CsAlO2 (space group Fd-3m, no. 227)
functional: r²SCAN
per-axis rms displacement of Cs atoms from equilibrium at 298 K: 0.136 Å
per-axis rms displacement of Al atoms from equilibrium at 298 K: 0.073 Å
per-axis rms displacement of O atoms from equilibrium at 298 K: 0.125 Å

calcite LuBO3
functional: r²SCAN
maximum phonon frequency: 1376 cm⁻¹
ω_LO,max at Γ: 1376 cm⁻¹
first moment of the normalized phonon density of states: 503 cm⁻¹
Debye temp. (from avg. phonon frequency): 964 K
widest phononic band gap: 277 cm⁻¹
energy of zero-point lattice vibrations: 93.5 meV atom⁻¹

Sr6GaN5 (space group P6_3/mcm, no. 193), hole carriers
functional: r2SCAN + SOC
remark: The undoped crystal's own electrons and holes change the coefficient by 10 μV/K or more up to 10¹⁹ per cm³ at 600 K and up to 10²⁰ at 900 K, and the second set's often at heavier doping and lower temperature too. Those values, of which some even have their sign reversed, hang on the gap, and on giving electrons and holes the same relaxation time. r2SCAN usually makes a gap too narrow. HSE06 gives these bands a gap of 1.17 eV
Seebeck coefficient α for a doping density of 1e+18/cm³ at 600 K: -163 μV/K
Seebeck coefficient α for a doping density of 1e+19/cm³ at 600 K: 472 μV/K
Seebeck coefficient α for a doping density of 1e+20/cm³ at 600 K: 312 μV/K
Seebeck coefficient α for a doping density of 1e+21/cm³ at 600 K: 135 μV/K

Th2O(PO4)2 (space group Cmce), holes
functional: r2SCAN + SOC
Seebeck coefficient α for a doping density of 1e+18/cm³ at 300 K: 629 μV/K
Seebeck coefficient α for a doping density of 1e+19/cm³ at 300 K: 432 μV/K
Seebeck coefficient α for a doping density of 1e+20/cm³ at 300 K: 240 μV/K
Seebeck coefficient α for a doping density of 1e+21/cm³ at 300 K: 92 μV/K

cubic RbNiF3 (space group Pm-3m, no. 221), calculated at 300 K
functional: r2SCAN+U
frequency ω at which the normalized cumulative κ_L of 100 nm grains reaches 50%: 96 cm⁻¹
frequency ω at which the normalized cumulative κ_L of 100 nm grains reaches 90%: 245 cm⁻¹

La6MnSn2S14 (space group P3, no. 143)
functional: r²SCAN
rms vibrational amplitude of sulfur in the c direction at 298 K: 0.103 Å
√⟨u_⊥c²⟩ of S at 298 K: 0.098 Å

NaAsS2 (space group P2_1/c, no. 14)
functional: r²SCAN
root-mean-square displacement of sulfur atoms along a at 298 K: 0.149 Å
rms displacement of S along the b axis at 298 K: 0.138 Å
rms vibrational amplitude of sulfur in the c direction at 298 K: 0.140 Å

Y2MgPdO6 (space group P21/c)
functional: HSE
ion-clamped dielectric constant: 4.80
refraction index: 2.19
birefringence: 0.047
electronic zero-frequency reflectivity R(0): 0.139
high-frequency polarizability α_∞: 15.2 Å³ per formula unit

Cd4BeSe5 (space group I-4, no. 82)
functional: r2SCAN and r2SCAN+rVV10
remark: signs depend on the cell's orientation
electronic contribution to the Pockels coefficient r41: -1.79 pm/V
electronic contribution to the Pockels coefficient r63: -1.81 pm/V
electronic contribution to the Pockels coefficient r51: -1.45 pm/V
electronic contribution to the Pockels coefficient r13: -1.46 pm/V

HfSnO3 (space group R-3, no. 148)
functional: r2SCAN and r2SCAN+rVV10
ion-clamped dielectric constant: 4.44
vibrational part of the static dielectric constant: 9.64
refraction index: 2.11
birefringence: 0.154
electronic zero-frequency reflectivity R(0): 0.127
high-frequency polarizability α_∞: 10.8 Å³ per formula unit

BaAu2SiSe4 (space group I222)
functional: r2SCAN+rVV10
constant-volume specific heat (Cv, 298 K): 0.214 J/(g K)

Ag2MnSiSe4 (space group Pmn2_1, no. 31)
functional: r2SCAN+rVV10
root-mean-square displacement of silver atoms along a at 298 K: 0.237 Å
rms displacement of Ag along the b axis at 298 K: 0.190 Å
rms vibrational amplitude of silver in the c direction at 298 K: 0.175 Å
root-mean-square displacement of manganese atoms along a at 298 K: 0.145 Å
rms displacement of Mn along the b axis at 298 K: 0.161 Å
rms vibrational amplitude of manganese in the c direction at 298 K: 0.156 Å